CuZnGaS3 (copper zinc gallium sulfide) (C222_1), reaction: uptake_O2 | the RPA on a reaction (on r2SCAN's orbitals) | RPA-calculated energy liberated on incorporation of O2 3.73 eV per molecule
HgP2 (mercury phosphide) (P6_3/mmc) | the RPA on a reaction (on r2SCAN's orbitals) | RPA-calculated energy liberated on incorporation of O2 5.85 eV per molecule